When MnCoNiPb [#216] (fixed MnCoNiSn cell) is calculated with r2SCAN, the electronic DOS in a window of about ±0.2 eV centered on the Fermi energy is 0.260 states/eV per atom, the ⟨v_F⟩ is 6.730 10⁵ m/s, the spin polarization ratio near the Fermi energy is 21.40 % and the largest single-site spin moment (m_max) is 3.818 Bohr magnetons.
When TiS [#225] is calculated with GFN1-xTB (tight binding), the electronic DOS in a window of about ±0.2 eV centered on the Fermi energy is 6.455 states/eV per atom and the ⟨v_F⟩ is 0.488 10⁵ m/s.
We ran r2SCAN on TaZrC2 [#129] (remark: doubtful) and found that its electronic DOS in a window of about ±0.2 eV centered on the Fermi energy is 0.226 states/eV per atom.
We ran PBEsol on MnGa2SiO6 [#187] (pressure: 9 GPa) and found that its electronic DOS in a window of about ±0.2 eV centered on the Fermi energy is 0.213 states/eV per atom, its spin polarization ratio near the Fermi energy is -2.06 % and its largest single-site spin moment (m_max) is 3.699 Bohr magnetons.
We ran PBE+D3(BJ) on AuO2 [#63] (ε_[100] = +1.6%, uniaxial) and found that its electronic DOS in a window of about ±0.2 eV centered on the Fermi energy is 0.771 states/eV per atom, its elastic strain energy is 3.518 meV per atom and its σ (uniaxial, tension positive) is 4.945 GPa.
When MoN [#194] (-2% (0001) biaxial strain) is calculated with PBE+rVV10L, the electronic DOS in a window of about ±0.2 eV centered on the Fermi energy is 0.377 states/eV per atom.
We ran PBEsol on HfTiCSi [#31] (+1.2% (001) biaxial strain) and found that its electronic DOS in a window of about ±0.2 eV centered on the Fermi energy is 0.362 states/eV per atom, its elastic strain energy is 4.578 meV per atom and its direction-averaged in-plane stress σ_ip (positive for tension) is 4.509 GPa.
When TiVO4 [#119] (+1.5% (001) biaxial strain) is calculated with PBE, the electronic DOS in a window of about ±0.2 eV centered on the Fermi energy is 0.496 states/eV per atom, the spin polarization ratio near the Fermi energy is 91.14 % and the largest single-site spin moment (m_max) is 1.024 Bohr magnetons.
We ran LDA on L10 NiCu (ε_[110] = +1%, uniaxial) (remark: doubtful) and found that its electronic DOS in a window of about ±0.2 eV centered on the Fermi energy is 1.097 states/eV per atom.
When a sheet of TaSnS4 is calculated with BLYP, the electronic DOS in a window of about ±0.2 eV centered on the Fermi energy is 0.412 states/eV per atom.
We ran PBEsol on a sheet of TiSeTe (on the lattice of HfSeTe) and found that its electronic DOS in a window of about ±0.2 eV centered on the Fermi energy is 0.257 states/eV per atom.
We ran PBEsol on BaSrPtO4 [I4mm] (remark: doubtful) and found that its electronic DOS in a window of about ±0.2 eV centered on the Fermi energy is 0.193 states/eV per atom.
When ZrW2Mo [#10] (sheared by +1.5% between the [001] and [010] axes) is calculated with PW91, the electronic DOS in a window of about ±0.2 eV centered on the Fermi energy is 0.775 states/eV per atom, the ⟨v_F⟩ is 5.005 10⁵ m/s, the elastic strain energy is 0.885 meV per atom and the shear stress component is 1.105 GPa.
When TaNb2N3 [#71] is calculated with r2SCAN+rVV10, the electronic DOS in a window of about ±0.2 eV centered on the Fermi energy is 0.445 states/eV per atom.
We ran PBE+D3(BJ) on CuBr2 [#12] (+0.8% (001) biaxial strain) and found that its electronic DOS in a window of about ±0.2 eV centered on the Fermi energy is 0.660 states/eV per atom, its ⟨v_F⟩ is 3.554 10⁵ m/s, its elastic strain energy is 0.514 meV per atom and its direction-averaged in-plane stress σ_ip (positive for tension) is 0.438 GPa.
We ran PBEsol on In [#229] and found that its electronic DOS in a window of about ±0.2 eV centered on the Fermi energy is 0.454 states/eV per atom and its ⟨v_F⟩ is 15.37 10⁵ m/s.